{"compound": "Sr2Au4Zn5", "space_group": "Fmmm", "method": "r²SCAN", "nearest-neighbour Au–Zn distance [angstrom]": 2.59, "nearest-neighbour Sr–Au distance [angstrom]": 3.24}